Computed values

| Compound | Space group | Functional | Remark | Energy per atom referenced to the C2221 structure [meV per atom] |
|---|---|---|---|---|
| α-cristobalite SiO2 | P4_12_12 | PBE+D3(BJ) | doubtful: it includes the strain energy of another functional's geometry | -4.28 |